Simulation summary

LAK on r2SCAN geometries run on amorphous InGaZnO4 of low density (5.53 g/cm³), O atom (bonded to 1 In, 1 Ga and 2 Zn; 2.44 Å from the defect) at an O vacancy (charge 0; the missing O was bonded to 2 In, 1 Ga and 1 Zn; nearest metals Ga at 1.4 Å, Zn at 1.6 Å, In at 2.5 Å, In at 2.9 Å and Ga at 3.1 Å) (remark: such values missed their lab check; a learned potential made the glass; the sign means little, as η is near 1) finished: C_Q(¹⁷O) = 2.53 MHz